Simulation summary

HfSnPtSe6 (P3m1)
functional: HSE03
computed direct band gap: 1.502 eV

Fr4 Mg2 S1 Se3 (Cm)
functional: r²SCAN
hole effective mass (harmonic mean over directions): 1.454 m₀

Au2 Ba3 O1 Sr1 (C2/m), +0.5% uniaxial deformation along [010]
functional: MACE-MPA-0 (machine-learned potential)
mean atomic volume: 33.4 Å3/atom

Cr1 Ge1 Mn1 V1 (F-43m), -1.2% uniaxial deformation along [110]
functional: WC
remark: doubtful: differences from other cells or methods may come from unequal k-meshes, smearings or other settings
magnetization M: 0.45 μB per atom

Au1 Br3 Fr4 (Cmmm)
functional: GGA-PBEsol
K_0: 12 GPa

Mn2Au10AlIn (I4/mmm), spins ferromagnetic
functional: GGA-PBEsol
heat of formation: -0.05 eV per atom

Li2UF8 (I4/mmm)
functional: HSE
computed band gap: 4.74 eV

Hg3 Pb2 S2 Te3 (Cm)
functional: MACE-MPA-0 (machine-learned potential)
lowest zone-center optical phonon frequency (negative if imaginary): 15.34 1/cm